First-principles data

Si (001) (2×1 phase, H-capped elsewhere), band of the antisymmetric Ge-H stretch of GeH3 bonded to Ge (2 modes per cell) at the reacting site before the step GeH3* → GeH* + H2(g) (at the two atoms of one dimer (Ge-GeH3 and Ge-H)), cell covering 2.4 square nanometres / rev-vdW-DF2 / average bond length for the stretching mode 1.541 Å
(101) surface of α-cristobalite SiO2 with 4.9 NH2 groups per nm², band of the symmetric N-H stretch of NH2 bonded to Hf and Si (one mode per cell) at the reacting site after the step N-H* + HfCl4 → N-HfCl3* + HCl, cell covering 1.6 square nanometres / PBEsol (remark: one of several forms of this termination; the product may have lower forms) / average bond length for the stretching mode 1.036 Å